Calculated properties

reaction Rh(cod)(Cp)* → Rh(cod)* + (Cp)* on Rh(111) precovered with 7.6 O per nm², 1.57 nm² cell, cod: 1,5-cyclooctadiene | optB88-vdW//rev-vdW-DF2 (remark: the same calculation in rev-vdW-DF2 missed its lab check on clean surfaces' barriers; the layer rearranges into a higher form than its reference, and a lower one may exist; the layer has a lower arrangement that the search missed; the search may have missed a lower arrangement of the layer; the path may rise further; only an estimate, as no saddle converged) | activation energy from the adsorbed reactant: 0.83 eV
polar orthorhombic (Pca21) HfO2 with Sn on 6.25% of the cation sites, clamped to the polar phase's (111) plane at 0% biaxial strain, in its own lowest orientation, one quasi-random Hf30Sn2O64 cell | HSE06 on r²SCAN+rVV10 geometries (remark: not checked against measurements) | highest occupied state relative to that of the polar Pca2_1 film (anion alignment): 0.00 eV | CBO with respect to the polar Pca21 film, aligned at the anions: 0.00 eV
the reaction Ti(CH3)2Cp2* → Ti(CH2)(CH3)Cp2* + H* on Si-terminated C54-TiSi2(111) precovered with 8.8 Cl per nm², 1.82 nm² cell | rev-vdW-DF2 (remark: this method missed its lab check on clean surfaces' barriers; the barrier may be far too high, as the path may not begin at the reactant's lowest pose; the surface itself rearranges; counts from the reactant's rearranged layer; the top may be too high, as its layer is in a higher form than the reactant's; may include a further rebuilding of the surface; only an estimate, as no saddle converged; it binds differently on the clean surface) | transition-state energy relative to that on the clean surface, both referenced to the gas phase: 2.44 eV
LaF3(0001), ligand transfer F* + Ga(CH3)3 → CH3* + GaF(CH3)2, which hands CH3 to a top La atom (originally bonded to 9 F), 1.33 nm² cell | r²SCAN+rVV10 (remark: the ligand ends on another atom) | C-La distance of the target bond in the product: 3.61 Å
adsorbed Ru(CH3)Cl(CO)3 on Al/Ru-terminated RuAl(110) | rev-vdW-DF2 | net charge of the adsorbed species by Bader analysis: -2.35 e | Δφ on adsorption at 1.01 nm² per adsorbate: 0.47 eV | largest harmonic frequency of the adsorbed species: 3069 cm-1
gaseous Mo(NMe2)3, name: tris(dimethylamido)molybdenum | binary-encounter-Bethe (BEB) theory on G0W0 levels//ωB97X-D3(BJ) (remark: not checked against measurements) | total ionisation cross section σ_ion for 50 eV electrons: 32.3 Å² | total ionisation cross section σ_ion for 70 eV electrons: 33.8 Å² | total ionisation cross section σ_ion for 100 eV electrons: 32.6 Å² | total ionisation cross section σ_ion for 200 eV electrons: 25.6 Å² | total ionisation cross section σ_ion for 500 eV electrons: 15.0 Å² | total ionisation cross section σ_ion for 1000 eV electrons: 9.03 Å²
amorphous In-Ga oxide (In:Ga = 2:1), H atom (neighbours Ga at 1.53 Å (which has 3 O), In at 2.38 Å (5 O); nearest O at 2.40 and 2.57 Å) at an O vacancy holding one H (charge -1; as H on metal; the missing O was bonded to 2 In and 2 Ga; nearest metals In at 1.6 Å, In at 2.0 Å, Ga at 2.2 Å, Ga at 3.0 Å and Ga at 3.3 Å) | LAK on r²SCAN geometries (remark: such values missed their lab check, which had only other elements; a learned potential made the glass; it may ionize in a larger cell; metals trap two of the electrons, and in HSE06 such forms are almost never as stable as charge +1; includes a lasting rearrangement of the glass) | C_Q(²H): 0.090 MHz | EFG tensor asymmetry: 0.06
added Be atom in a-Ru70Ta30, largest interstitial voids as initial sites, relaxed, arithmetic mean over sites | PBEsol on r²SCAN geometries (remark: the same calculation in r2SCAN missed its lab check; a learned potential made the glass; some hops end in hardly any well; single hops understate the barrier to diffusion) | energy barrier of the most facile single hop: 1.30 eV
amorphous oxide with a metal composition of In:Ga:Zn = 1:3:6, no defects | DFT (r2SCAN) (remark: such values missed their lab check, which had only other elements; a learned potential made the glass) | mean ¹¹⁵In NQCC magnitude (C_Q, average of 8 quenched configurations): 207 MHz | average magnitude of the ¹¹⁵In quadrupole coupling constant C_Q, lowest of 8 melt-quenched structures: 178 MHz | ¹¹⁵In NMR quadrupolar coupling C_Q (mean absolute value, maximum over 8 melt-quench models): 263 MHz | 1σ spread of the average magnitude of the ¹¹⁵In nuclear quadrupole coupling constant (C_Q) over 8 quenched structures: 31 MHz
amorphous In-Ga-Zn oxide (In:Ga:Zn = 1:4:1), Ga atom (bonded to 5 O; 2.80 Å from the defect) at interstitial H (charge +1; as a hydroxyl; nearest metals Ga at 2.5 Å, Ga at 2.5 Å, Ga at 2.8 Å, Ga at 2.8 Å and In at 3.0 Å) | LAK on r²SCAN geometries (remark: such values missed their lab check; a learned potential made the glass) | nuclear quadrupole coupling constant C_Q of ⁷¹Ga: -9.5 MHz
amorphous In-Zn oxide (In:Zn = 1:1), In atom (bonded to 5 O and 1 H; to 6 O without the defect; 2.31 Å from the defect) at an O vacancy holding two H (charge +2; as one H on metal and a hydroxyl; the missing O was bonded to 3 In and 1 Zn; nearest metals Zn at 1.8 Å, In at 2.2 Å, In at 2.3 Å, In at 2.8 Å and In at 3.0 Å) | DFT (r2SCAN) (remark: such values missed their lab check, which had only other elements; a learned potential made the glass) | nuclear quadrupole interaction constant C_Q(¹¹⁵In): 69 MHz | EFG tensor asymmetry: 0.52
2H-MoTe2 (P63/mmc) with a substitutional Nb_Mo density of 2.6×10²⁰ cm⁻³ (2% of the Mo sublattice), ordered uncharged dopants in a bulk layered crystal, r2SCAN+rVV10-optimized lattice of the undoped material, spin-orbit effects ignored | r²SCAN on r²SCAN+rVV10 geometries (remark: not checked against measurements) | undoped-host energy of the K conduction-band valley measured from the conduction band minimum: 0.138 eV | change on doping in the energy of the conduction valley at K relative to the band edge: 0.005 eV | E_VBM − E_v(K) in the undoped host: 0.071 eV | change on doping in the depth of the valence valley at K below the valence band edge: -0.015 eV
ScSi(010) slab with one S atom substituted at the Si site 0.4 Å below its Sc-terminated surface, axis convention c < a < b, S does not stay on the substitutional site | BEEF-vdW on rescaled rev-vdW-DF2 geometries (remark: the same calculation in rev-vdW-DF2 missed its lab check on pure metals; reference state: run without spin, though it may be magnetic) | seg. energy (ref. like site at depth 5.4 Å, negative favors this site): -1.37 eV
β-Si3N4 [P63/m], Hg on Si's site, charge -1, spin 1/2, about Cs symmetry, nucleus: Hg with 4 N at 2.07 to 2.16 Å, part of the defect, 2.16 Å from the atom with the most spin | r²SCAN on HSE06 geometries (remark: the isotropic part lacks core polarization) | isotropic hyperfine constant a_iso of mercury-199: -759 MHz | anisotropic ¹⁹⁹Hg hyperfine constant b (A∥ = a + 2b): 139 MHz
chlorinated alpha-Al2O3 (0001) with 5.1 terminal Cl per nm² plus 5.1 bridging OH per nm², C atom (in C4H13N2Si; bonded to 3 H and N; C-N 1.45 Å; one of 2 alike) of the adsorbed product of the step O-H* + SiH(NMe2)3 → O-SiH(NMe2)2* + HNMe2, areal coverage of 0.73 per square nanometer | r²SCAN+rVV10 (remark: the product may have lower forms) | C–H bond length: 1.09 Å | height along the surface normal, measured from the adsorbate-free slab's topmost heavy atom: 1.1 Å
cubic ordered Ga0.875Al0.125As [F-43m, #216], silicon incorporated on the gallium sublattice (Si_Ga), ordered-alloy cell, site 4a, As coordination number 4, mean interatomic distance to these As atoms 2.46 Å | DD-RSH-CAM | nearest-neighbor Si-As distance (charge state +1): 2.38 Å | displacement of Si from the lattice site in charge state +1: 0.00 Å | nearest-neighbor Si-As distance (charge state 0): 2.39 Å | displacement of Si from the lattice site in charge state 0: 0.06 Å
a single In adatom on monolayer MoSe2 | transition-state theory on r²SCAN+rVV10 (remark: this method missed its lab check on barriers; the program warned about an electronic state; only a scale, as the barrier is under 3 kT) | jump rate per path along the easiest diffusion direction at 250 °C: 2.3e+11 s⁻¹ | jump rate per path along the easiest diffusion direction at 400 °C: 3.7e+11 s⁻¹
hydroxylated monoclinic HfO2(-111), with 2.3 terminal OH and 2.3 bridging OH per nm², surface Hf atom (bonded to 6 O and H, and to C of the adsorbate; 1.6 Å below the adsorbate-free surface's top heavy atom) beside intact adsorbed HfCp2Me2, coverage 0.76 per nm² | r²SCAN ΔSCF on r²SCAN+rVV10 geometries (remark: its lab check passed, but had no case like this; its calibration, in a metal, may not carry over; less sure for a transition metal in a compound) | Hf 4f7/2 core ionization energy (relative to the vacuum level of the surface with no adsorbate, calibrated using one experimental peak): 21.50 eV
a-Si2N2O terminated by NH2 (1.7 nm⁻²), OH (3.4 nm⁻²) and NH (3.4 nm⁻²), N atom (bonded to 2 C and Hf; accepting an H bond from N; one of 4 alike) of intact adsorbed Hf(NMe2)4, areal coverage of 0.85 per square nanometer | HSE06 ΔSCF on r²SCAN+rVV10 geometries (remark: its lab check passed, but had no case like this; one small patch, and a learned potential made the glass; the surface is metastable, as it has a lower form) | N 1s core ionization energy (relative to the vacuum level of the surface with no adsorbate, calibrated using one experimental peak): 402.56 eV | N 1s core-level shift with respect to the substrate line: 0.30 eV
tetragonal TiAlN2 [I41/amd, #141], S trapped at a vacancy of Al, S-N coordination number 2, one Ti leaves its site to form the antisite Ti_Al | DFT (r2SCAN) | lowest of the three local vibrational mode energies of S (host atoms fixed): 46 meV | energy quantum of the second-highest of the three localised sulfur vibrations with the host held fixed: 50 meV | highest vibrational mode energy ħω of S (host atoms fixed): 56 meV
bare Ni(111), ordered monolayer of the sulfonic acid C6H6O3S (R-SO3H → RSO3* + ½ H2, R = phenyl), 3.21 molecules per nm², 1 per cell | optB88-vdW on rev-vdW-DF2 geometries (remark: not checked against measurements; noisy by about 0.05 eV) | surface work function prior to functionalisation: 5.38 eV
amorphous InGaZnO4, In atom (neighbours O at 2.09, 2.14, 2.22, 2.22, 2.37 and 2.42 Å; nearest metal Ga at 3.03 Å; 4.07 Å from the defect) at an O vacancy with one H 2.9 Å away (charge 0; as H on metal; the missing O was bonded to 3 In and 1 Ga; the metals nearest to the vacant site are In at 1.8 Å, In at 2.2 Å, Ga at 2.2 Å, In at 3.4 Å and In at 3.6 Å) | LAK on r²SCAN geometries (remark: not checked against measurements; a learned potential made the glass; it may ionize in a larger cell; the isotropic part lacks core polarization; this form is never the stable one in HSE06) | a_iso(¹¹⁵In): 42.9 MHz | weakest principal hyperfine coupling to the indium-115 nucleus: 41.7 MHz | ¹¹⁵In hyperfine coupling tensor principal component (intermediate in magnitude): 41.9 MHz | principal hyperfine parameter A_ii of ¹¹⁵In (largest in magnitude): 45.0 MHz
Pca2_1 Hf0.5Zr0.5O2(111) ferroelectric capacitor with Rh(111) electrodes under short-circuit boundary conditions, 6 cation planes thick, ordered alloy, fcc Rh strained to fit the film, abrupt single-domain model, polarization counted from cubic fluorite, with 1/2 H added for each outermost cation at its top interface, at the bottom electrode | r²SCAN+rVV10 (remark: this method missed its lab check; includes any change in the interface's bonding) | n-type Schottky barrier for P away from the electrode relative to P toward it: -0.12 eV | screening length λ_eff: -0.017 Å
shorted capacitor of wurtzite Al0.67Sc0.33N (0001) on Pt(111) and under Hf-ended HfN(111), 8 cation planes thick, ordered alloy with zigzag chains of the rarer cation, fcc Pt and rock-salt HfN strained to fit the film, abrupt single-domain model, polarized toward the top interface, planes counted from the interface that the polarization points away from | r²SCAN+rVV10 (remark: not checked against measurements) | DOS at the Fermi level in cation layer 1: 0.021 per eV per cation | DOS at the Fermi level in cation layer 2: 0.0048 per eV per cation | DOS at the Fermi level in cation layer 3: 0.00045 per eV per cation | DOS at the Fermi level in cation layer 4: 0.00012 per eV per cation | DOS at the Fermi level in cation layer 5: 6.5e-05 per eV per cation | DOS at the Fermi level in cation layer 6: 0.00034 per eV per cation
AlN, tungsten incorporated on the aluminum sublattice (W_Al), spin state with total moment 0 μB for defect charge +3 and 1 μB for defect charge +2 | HISS (remark: such values missed their lab check) | PL band width W(0 K) for electron capture by the +3 state: 0.55 eV | FWHM at 0 K of the luminescence from hole capture by a centre of charge +2: 0.56 eV
O vacancy near the nitrided SiO2/4H-SiC interface (polar faces), 0.6 Å into the amorphous SiO2 from interface 2, the C face, (000-1), of 4H-SiC against nitrided SiO2, total charge 0, reaction: Si-C + H2 → Si-H + H-C | HISS (remark: one path at one site in one model; not checked against measurements) | E_TS relative to neutral site + H2(g): 2.47 eV | relative energy of the final state (zero: separated neutral site and H2 gas molecule): -0.32 eV
ScF3(100) at its fivefold site, ligand transfer F* + AlCl(CH3)2 → Cl* + AlF(CH3)2, which hands Cl to a top Sc atom (originally bonded to 5 F; already with 2 Cl in place of as many F), 1.62 nm² cell | rev-vdW-DF2//r²SCAN+rVV10 (remark: not checked against measurements) | initial-state adsorption energy E_ads (negative values indicate binding): -1.97 eV
the aqueous cleavage of the Si-C bond of SiH-CH2 at a corner of the cage Si4(CH2)6, whose other corners bear H (a cluster model of SiC) by acid hydrolysis with H3O⁺, 3 further explicit waters, etchant at 1 mol/L, dissociative path | r²SCAN-D4/SMD//B3LYP-D4 (remark: this method missed its lab check; no saddle was found, so a constrained structure stands in for it; in ωB97M-V/SMD it lies below a neighboring minimum, so is no barrier from that side; probably too high, as the hydronium must stay beside the bond) | free energy of the third transition state (Si–O bond forming, hydrogen transfer) with respect to the isolated reactants at 25 °C: 170.8 kJ/mol
Mo(110) (clean), band of the bend of SiH bonded to three Mo (the higher in wavenumber of 2 such; one mode per cell) at the reacting site after the step SiH4 → SiH3* + H*, cell area 1.1 nm² | DFT (PBEsol) (remark: such values missed their lab check in r2SCAN+rVV10; the product may have lower forms) | harmonic frequency: 616 cm-1
cassiterite (SnO2), zinc incorporated on the tin sublattice neighboring nitrogen incorporated on the oxygen sublattice (Zn_Sn–N_O), charge -2, spin 1/2, about C2v symmetry, nucleus: Sn with 6 O at 2.02 to 2.07 Å, 4.72 Å from the atom with the most spin | DD-PBE0 on HSE06 geometries | ∫(ρ↑ − ρ↓) dV over the atom's Voronoi cell: -0.001 electrons
amorphous Si:H at 10 at.% H concentration (cell composition H12Si108), reaction Si-Si + CH3OH → Si-OCH3 + H-Si of one molecule with one Si-Si bond, at one representative 2.38 Å bond, attacked Si coordinated to 4 Si, leaving Si coordinated to 4 Si at 96°, 110° and 131° to that bond | rev-vdW-DF2 on r²SCAN+rVV10 geometries (remark: the same calculation in r2SCAN+rVV10 missed its lab check on reaction energies; a learned potential made the glass; some cells of the glass have a lower form; the search may have missed a lower form) | overall reaction energy from the free gas molecule and guest-free glass to the product (negative if downhill): 1.78 eV
amorphous InZnO_x (In/Zn = 1/5), In atom (neighbours O at 2.12, 2.12, 2.21, 2.22, 2.30 and 2.33 Å; nearest metal Zn at 2.97 Å; 4.78 Å from the defect) at an O vacancy with one H 2.1 Å away (charge 0; as H on metal; the missing O was bonded to 4 Zn; the metals nearest to the vacant site are Zn at 1.9 Å, Zn at 2.0 Å, Zn at 2.1 Å, Zn at 2.4 Å and Zn at 2.7 Å) | HSE06 on r²SCAN geometries (remark: a learned potential made the glass; it may ionize in a larger cell; this form is never the stable one in HSE06) | s contribution to the local spin moment in the PAW sphere: 0.005 electrons | p-orbital spin population in the atom's PAW sphere: 0.000 electrons | d component of the site-projected spin magnetisation (PAW sphere): 0.000 electrons